Simulation summary

r2SCAN gives AlB5N3P3 in Cm a mean bond length between the Al site and its 5 nearest neighbours of 2.139 Å.